Computed values

La2CoMnO6 (C2/m) was studied in HSE06, where its theoretical band gap equals 2.30 eV.
vistepite (Mn₄SnH₂Si₄B₂O₁₈) was studied in r²SCAN+U, where its net moment equals 0.00 μB per atom.